Calculated properties

SrRh₆Sb₃As (P-6m2), Rh-site Pt (11-fold site), 1 out of 18 | DFT-r2SCAN | ΔE_sub 0.38 eV
Sc₄PtCu₂Al (R-3m), Cu-site Ni, 1 out of 8 | DFT-HSE06 | ΔE_sub -0.28 eV
Nb₂VMo (F-43m), vanadium-site Zr, 1 out of 8 | r2SCAN+SOC | ΔE_sub 0.56 eV
TiSiC2 (P3m1), B substituting for Si, 1 in 9 | DFT-PBEsol | ΔE_sub 2.99 eV